Task: estimate the HSE12 result for NiSbAs (Pmn2₁, orthorhombic).
Answer: density of states within about 0.2 eV of the Fermi level 0.294 states/eV per atom

Task: estimate the LDA result for TaV2Mn (Immm).
Answer: density of states within about 0.2 eV of the Fermi level 0.692 states/eV per atom and mean Fermi velocity 4.268 10⁵ m/s